r2SCAN+rVV10 gives W substituting for In in Ni3In [Pm-3m] (1 in 8) a DOS within ~0.4 eV of EF of 0.708 states/eV per atom, a DOS spin polarization near EF of -37.87 %, a total magnetic moment per cell of 4.396 μ_B and a highest spin moment of any atom of 0.232 μ_B.

PBEsol gives In8GaBi2 [Immm] (remark: without LO-TO splitting) a top zone-centre optical mode of 117 cm-1.

HSE06 predicts that the (110) surface plane of BaSc4Al5 [P4/mmm] (d_slab = 9.8 Å) has a calculated bandgap of 0.0 eV.

r2SCAN predicts that K substituting for Sc in AlB2-type ScB2 [P6/mmm] (1 in 8) has a DOS within ~0.4 eV of EF of 0.275 states/eV per atom.

vdW-DF predicts that cobalt replacing silicon in Pd3Ni3GeSi2 [P31m] (1-in-6 replacement) has a DOS within ~0.4 eV of EF of 0.455 states/eV per atom, a DOS spin polarization near EF of -25.55 %, a total magnetic moment per cell of 3.057 μ_B and a highest spin moment of any atom of 1.994 μ_B.

r2SCAN predicts that a neutral vacancy on the sulfur sublattice (site 7 of 7) in TiMo3S7Se [Pm] (24-atom host supercell, chemical potentials taken from the elemental phases) (remark: doubtful: it includes the strain energy of another functional's geometry) has a ΔEf of 3.2 eV.

r2SCAN+SOC predicts that a neutral vacancy on the carbon sublattice (site 4 of 4) in Nb2MoAlC2 [P3m1] (48-atom host supercell, chemical potentials taken from the elemental phases) (remark: doubtful: it includes the strain energy of another functional's geometry) has a ΔEf of 0.0 eV.

PBEsol predicts that the (100) surface plane of RbCuO2 [Cmcm] (d_slab = 4.9 Å) has a surface energy γ of 0.2 J/m2.

PET-MAD-S 1.6 (machine-learned potential) predicts that VMo4Ge3 [I4/mcm] has an E_f of -0.2 eV atom⁻¹.

PBEsol gives aluminum replacing cadmium in CsCdBiBr6 [P312] (1-in-6 replacement) (remark: doubtful: the moment doesn't fit the electron count, so bands are partly filled on this k-mesh) a total magnetic moment per cell of 0.500 μ_B and a highest spin moment of any atom of 0.067 μ_B.

SevenNet-0 (machine-learned potential) predicts that Mn2Rh3Sb [P-3m1] has an E_f of -0.3 eV atom⁻¹.

r2SCAN gives the neutral vanadium self-interstitial in Ti6VMoC4 [R3m] (24-atom host supercell, chemical potentials taken from the elemental phases) a ΔEf of 4.1 eV.

PET-MAD-S 1.6+D3(BJ) (machine-learned potential) predicts that the (100) surface plane of AuInTe2 [P21] (d_slab = 6.8 Å) has a surface energy γ of 0.2 J/m2.

r2SCAN predicts that the (100) surface of CoAu3Cu2Sn6 [C2/m] (19.4 Å film) has a mean distance to the closest neighbouring atom of 2.635 angstrom, a film thickness (nucleus to nucleus) of 18.27 angstrom and a min. internuclear distance of 2.530 angstrom.

HSE06 gives the (010) surface plane of CaZrO3 [Cmcm] (d_slab = 20.7 Å) a mean distance to the closest neighbouring atom of 2.121 angstrom, a film thickness (nucleus to nucleus) of 19.73 angstrom and a min. internuclear distance of 2.030 angstrom.

PBEsol predicts that the (100) surface plane of HfGeO4 [P-421m] (d_slab = 11.6 Å) has a calculated bandgap of 2.7 eV.

r2SCAN+D3(BJ) gives BiSbSeTe2 [Cm] an E_f of -0.2 eV atom⁻¹.

r2SCAN gives the (11-20) surface plane of PdNiSn2 [P-3m1] (d_slab = 8.0 Å) a mean distance to the closest neighbouring atom of 2.564 angstrom, a film thickness (nucleus to nucleus) of 5.942 angstrom and a min. internuclear distance of 2.520 angstrom.

r2SCAN predicts that phosphorus replacing nitrogen (next to 4 Hf and 2 Zr) in Hf2Zr2NbN5 [I4mm] (1-in-25 replacement) (remark: doubtful: two programs disagree under PBEsol) has a ΔE_sub of 3.5 eV.

r2SCAN gives Sr2CaPdAl3Ge2 [Amm2] an E_f of -0.6 eV atom⁻¹.

When MoGe2 (I4/mmm) is measured, a = 3.313, c = 8.195 Å (β, X-ray diffraction). PBEsol gives β-MoGe2 [I4/mmm] an a of 3.297 angstrom and a cell parameter along the c axis of 8.187 angstrom.

r2SCAN predicts that KV2Br5Cl [Cm] has a DOS within ~0.4 eV of EF of 0.434 states/eV per atom, a DOS spin polarization near EF of 100 %, a highest spin moment of any atom of 2.327 μ_B and a mixing enthalpy with respect to P-31m KV2Cl6 and P-31m KV2Br6 of -5.554 meV atom⁻¹.

optPBE-vdW gives a neutral N interstitial in Ba3In3Ga2 [P63/mmc] (32-atom cell) a DOS within ~0.4 eV of EF of 0.515 states/eV per atom.

r2SCAN predicts that the (11-20) surface of NiAs-type CoSb [P63/mmc] (7.6 Å film) has a mean distance to the closest neighbouring atom of 2.486 angstrom, a film thickness (nucleus to nucleus) of 5.963 angstrom and a min. internuclear distance of 2.440 angstrom.